DFT results

Q: What does PBEsol ΔSCF on r2SCAN+rVV10 geometries give for a C atom (bonded to N and 3 C) of intact adsorbed Ta(NtBu)(NEt2)3 on clean Si(100)-p(2×2) with buckled dimers (coverage 0.42 per nm²) (remark: its lab check passed, but had no case like this; at best metastable, as a reacted form is lower)?
A: The core-level C 1s binding energy (from the vacuum level of the adsorbate-free surface, calibrated to one measured line) is 291.33 eV.

Task: estimate the PBEsol ΔSCF on r2SCAN+rVV10 geometries result for a C atom (in C2H6Al; bonded to 3 H and Al, and to Rh of the surface) of the adsorbed product of the step AlMe3 → AlMe2* + Me* on bare Rh(111) (coverage 1.01 per nm²) (remark: its lab check passed, but had no case like this; the product may have lower forms).
Answer: core-level C 1s binding energy (from the Fermi level, calibrated to one measured line) 283.63 eV

Q: What does PBEsol ΔSCF on r2SCAN+rVV10 geometries give for a C atom (in C11H20O2; bonded to H and 2 C) of reacted 2,2,6,6-tetramethyl-3,5-heptanedione (enol) (turned into C12H23O2 (with CH3 from the slab, on Si)) on amorphous SiO2 terminated with 2.1 OSiMe3 and 2.1 OH per nm² (coverage 0.69 per nm²) (remark: its lab check passed, but had no case like this; one small patch, and a learned potential made the glass; the surface is metastable, as it has a lower form; other products may be lower)?
A: The core-level C 1s binding energy (from the vacuum level of the adsorbate-free surface, calibrated to one measured line) is 288.48 eV.

Q: What does PBEsol ΔSCF on r2SCAN+rVV10 geometries give for a C atom (bonded to 2 H, O and C; one of 5 alike) of intact adsorbed Ta(OEt)5 on hydroxylated α-Al2O3(0001), with 15.3 bridging OH per nm² (coverage 0.73 per nm²) (remark: its lab check passed, but had no case like this)?
A: The core-level C 1s binding energy (from the vacuum level of the adsorbate-free surface, calibrated to one measured line) is 290.69 eV.

Q: What does PBEsol ΔSCF on r2SCAN+rVV10 geometries give for a C atom (bonded to 2 H, O and C; one of 4 alike) of intact adsorbed Si(OEt)4 on hydroxylated monoclinic ZrO2 (-111) facet with 4.5 μ-OH groups per nm² (coverage 0.75 per nm²) (remark: its lab check passed, but had no case like this; a bond of the surface opens)?
A: The core-level C 1s binding energy (from the vacuum level of the adsorbate-free surface, calibrated to one measured line) is 291.35 eV.

Task: estimate the PBEsol ΔSCF on r2SCAN+rVV10 geometries result for a C atom (bonded to 3 H and C; C-C 1.53 Å; one of 3 alike) of intact adsorbed Hf(NEtMe)4 on fluorinated (-111) facet of m-HfO2 (θ_F = 18.3 nm⁻²) (coverage 0.76 per nm²) (remark: its lab check passed, but had no case like this; the surface is metastable, as it has a lower form; a bond of the surface opens).
Answer: core-level C 1s binding energy (from the vacuum level of the adsorbate-free surface, calibrated to one measured line) 290.92 eV

Task: estimate the PBEsol ΔSCF on r2SCAN+rVV10 geometries result for a C atom (in C3H7O; bonded to 3 H and C; one of 2 alike) of reacted AlMe2(OiPr) (split into Al (on N), 2 × CH3 (on Si) and C3H7O (on Si)) on bare β-Si3N4(0001) (coverage 0.67 per nm²) (remark: its lab check passed, but had no case like this; the surface is metastable, as it has a lower form; other products may be lower).
Answer: core-level C 1s binding energy (from the vacuum level of the adsorbate-free surface, calibrated to one measured line) 289.85 eV

Task: estimate the RPBE ΔSCF on r2SCAN+rVV10 geometries result for a C atom (bonded to H, 2 C and Ru, and to W of the surface) of intact adsorbed Ru(EtCp)2 on bare W(110) (coverage 0.88 per nm²) (remark: its lab check passed, but had no case like this; partly dissociated, with a bond stretched by over 18%).
Answer: core-level C 1s binding energy (from the Fermi level, calibrated to one measured line) 284.26 eV

Task: estimate the PBEsol ΔSCF on r2SCAN+rVV10 geometries result for a C atom (in C2H6Al; bonded to 3 H and Al; one of 2 alike) of reacted AlMe3 (split into C2H7AlO (with OH from the slab, with no bond to the surface) and CH3 (on Si)) on (OH + H)/Si0.5Ge0.5(100) (Si–OH and Ge–H on each dimer, alternate sides of the row) (coverage 0.82 per nm²) (remark: its lab check passed, but had no case like this; one random arrangement of the alloy; other products may be lower).
Answer: core-level C 1s binding energy (from the vacuum level of the adsorbate-free surface, calibrated to one measured line) 288.22 eV

Q: What does PBEsol ΔSCF on r2SCAN+rVV10 geometries give for a C atom (in CH3; bonded to 3 H, and to Ti of the surface; one of 2 alike) of the adsorbed product of the step AlMe2* → AlMe* + Me* (earlier: AlMe3 monomer dissociates at its bond to Me) on bare (101) surface of anatase TiO2 (coverage 0.86 per nm²) (remark: its lab check passed, but had no case like this; the product may have lower forms)?
A: The core-level C 1s binding energy (from the vacuum level of the adsorbate-free surface, calibrated to one measured line) is 287.98 eV.

Task: estimate the HSE06 ΔSCF on r2SCAN+rVV10 geometries result for a C atom (in C6H14O2Ti; bonded to 3 H and C; one of 4 alike) of the adsorbed product of the step O-H* + O-Ti(OiPr)3* → (O)2Ti(OiPr)2* + iPrOH (earlier: Ti(OiPr)4 binds at O-H and loses OiPr as iPrOH) on a-InGaZnO4 (6.9 OH/nm²) (coverage 0.86 per nm²) (remark: its lab check passed, but had no case like this; one small patch, and a learned potential made the glass; the surface is metastable, as it has a lower form; the product may have lower forms).
Answer: core-level C 1s binding energy (from the vacuum level of the adsorbate-free surface, calibrated to one measured line) 289.80 eV

Task: estimate the PBEsol ΔSCF on r2SCAN+rVV10 geometries result for a C atom (in CH3; bonded to 3 H, and to C of the surface) of reacted SiMe3(NMe2) (split into C4H12NSi (on C) and CH3 (on C)) on bare diamond(100), with symmetric dimers (2×1) (coverage 0.99 per nm²) (remark: its lab check passed, but had no case like this; other products may be lower).
Answer: core-level C 1s binding energy (from the vacuum level of the adsorbate-free surface, calibrated to one measured line) 289.82 eV and core-level C 1s binding-energy shift (relative to the substrate's own line) -1.24 eV

Q: What does PBEsol ΔSCF on r2SCAN+rVV10 geometries give for a C atom (bonded to H, 2 C and Pt) of intact adsorbed Pt(MeCp)Me3 on bare Ru(0001) surface (coverage 0.99 per nm²) (remark: its lab check passed, but had no case like this; partly dissociated, with a bond stretched by over 18%; at best metastable, as a reacted form is lower)?
A: The core-level C 1s binding energy (from the Fermi level, calibrated to one measured line) is 284.00 eV.

Task: estimate the PBEsol ΔSCF on r2SCAN+rVV10 geometries result for a C atom (bonded to 3 H and Si; C-Si 1.88 Å) of intact adsorbed SiMe2(NMe2)2 on bare β-Ga2O3 (010) surface (coverage 0.73 per nm²) (remark: its lab check passed, but had no case like this; the surface is metastable, as it has a lower form; at best metastable, as a reacted form is lower).
Answer: core-level C 1s binding energy (from the vacuum level of the adsorbate-free surface, calibrated to one measured line) 291.10 eV

Q: What does RPBE ΔSCF on r2SCAN+rVV10 geometries give for a C atom (in CH3; bonded to 3 H, and to 3 Ta of the surface; one of 2 alike) of reacted GaMe3 (split into CH3Ga (on Ta) and 2 × CH3 (on Ta)) on bare Ta(110) surface (coverage 0.81 per nm²) (remark: its lab check passed, but had no case like this; other products may be lower)?
A: The core-level C 1s binding energy (from the Fermi level, calibrated to one measured line) is 284.32 eV.

Q: What does PBEsol ΔSCF on r2SCAN+rVV10 geometries give for a C atom (in C12H10Co2O6; bonded to C, O and Co, and to Al of the surface; one of 2 alike) of reacted dicobalt hexacarbonyl tert-butylacetylene (rearranged) on bare Al(111) surface (coverage 0.91 per nm²) (remark: its lab check passed, but had no case like this; other products may be lower)?
A: The core-level C 1s binding energy (from the Fermi level, calibrated to one measured line) is 285.15 eV.

Task: estimate the r2SCAN ΔSCF on r2SCAN+rVV10 geometries result for a C atom (bonded to O and Cr; one of 5 alike) of intact adsorbed Cr(CO)6 on bare, unpassivated NiSi(010) (space group No. 62, Pnma setting, b shortest) (coverage 0.89 per nm²) (remark: its lab check passed, but had no case like this; the thin slab distorts; the surface is metastable, as it has a lower form; at best metastable, as a reacted form is lower; a charge-transfer final state, so the main line may lie higher).
Answer: core-level C 1s binding energy (from the Fermi level, calibrated to one measured line) 286.06 eV

Q: What does PBEsol ΔSCF on r2SCAN+rVV10 geometries give for a C atom (bonded to 3 H and O; one of 3 alike) of intact adsorbed PO(OMe)3 on bare Cu(111) surface (coverage 1.14 per nm²) (remark: its lab check passed, but had no case like this; the hole is probably overscreened in this small cell)?
A: The core-level C 1s binding energy (from the Fermi level, calibrated to one measured line) is 287.17 eV.

Task: estimate the PBEsol ΔSCF on r2SCAN+rVV10 geometries result for a C atom (in C2H6In; bonded to 3 H and In; C-In 2.15 Å) of reacted InMe3 (split into C2H6In (on F and O) and CH3 (on Zn)) on fluorinated wurtzite ZnO(10-10) (F coverage 11.9 nm⁻²) (coverage 0.75 per nm²) (remark: its lab check passed, but had no case like this; the surface is metastable, as it has a lower form; other products may be lower).
Answer: core-level C 1s binding energy (from the vacuum level of the adsorbate-free surface, calibrated to one measured line) 290.05 eV

Task: estimate the HSE06 ΔSCF on r2SCAN+rVV10 geometries result for a C atom (in C2F3O2; bonded to 2 O and C) of the adsorbed product of the step OH* + CF3COOH → O2CCF3* + H2O on hydroxylated rutile SnO2(110) with 4.7 terminal and 4.7 bridging OH per nm² (coverage 0.78 per nm²) (remark: its lab check passed, but had no case like this; the product may have lower forms; less sure, as electrons probably drifted into a level that the hole pulls down).
Answer: core-level C 1s binding energy (from the vacuum level of the adsorbate-free surface, calibrated to one measured line) 294.62 eV

Task: estimate the RPBE ΔSCF on r2SCAN+rVV10 geometries result for a C atom (bonded to 2 O and C) of intact adsorbed acetic acid on bare Pd(111) surface (coverage 0.95 per nm²).
Answer: core-level C 1s binding energy (from the Fermi level, calibrated to one measured line) 287.51 eV

Q: What does PBEsol ΔSCF on r2SCAN+rVV10 geometries give for a C atom (bonded to H, 2 C and Mo; C-C 1.45 to 1.46 Å, C-Mo 2.23 Å) of intact adsorbed Mo(C6H6)2 on bare Co(0001) surface (coverage 1.19 per nm²) (remark: its lab check passed, but had no case like this; partly dissociated, with a bond stretched by over 18%)?
A: The core-level C 1s binding energy (from the Fermi level, calibrated to one measured line) is 283.89 eV.

Task: estimate the RPBE ΔSCF on r2SCAN+rVV10 geometries result for a C atom (bonded to O and 2 C, and to Ir of the surface; C-O 1.44 Å, C-C 1.50 to 1.51 Å, C-surface Ir 2.18 Å; one of 2 alike) of intact adsorbed Ir(acac)3 on bare Ir(111) surface (coverage 0.63 per nm²) (remark: its lab check passed, but had no case like this).
Answer: core-level C 1s binding energy (from the Fermi level, calibrated to one measured line) 285.16 eV

Q: What does r2SCAN ΔSCF on r2SCAN+rVV10 geometries give for a C atom (in C4H10AlO; bonded to H, O and 2 C) of reacted AlMe2(OiPr) (split into C4H10AlO (on Al and N) and CH3 (on Al)) on bare, unpassivated (10-10) AlN (coverage 0.59 per nm²) (remark: its lab check passed, but had no case like this; other products may be lower)?
A: The core-level C 1s binding energy (from the vacuum level of the adsorbate-free surface, calibrated to one measured line) is 291.68 eV.